DFT results

According to r²SCAN+U, LaInMo₂O₈ [P3̄m1, trigonal] has a conduction-band effective mass of 1.70 m₀.